Computed values

B5N4As (I-4m2); SevenNet-l3i5 (machine-learned potential) (remark: doubtful: it relaxed to a cell whose proportions differ from the given one's by over 8%); bulk modulus B: 285 GPa